Calculated properties

At the DFT (LDA) level, the (11-20) surface plane of AlGa₂As₃ (P3m1) (film thickness 8.0 Å) shows an electron affinity of 4.1 eV.
At the DFT-PBEsol level, CaCu5 (P6/mmm) shows a density of 6.806 g/cm³, a mean distance to the nearest neighbour of 2.539 Å, a lattice constant a of 5.029 Å, a lattice constant c of 3.986 Å and a mean distance from Cu to its 6 nearest neighbours of 2.475 Å. Experiment gives it a = 5.1, c = 4.08 Å (Zn5Ca type).